Simulation summary

We ran rVV10 on C₁₆H₁₁IS (space group P1) and found that its calculated band gap is 1.3 eV. When ZnCuBaGe₂ (space group I4̄m2) is calculated with r2SCAN, the volume is 21 Å³/atom.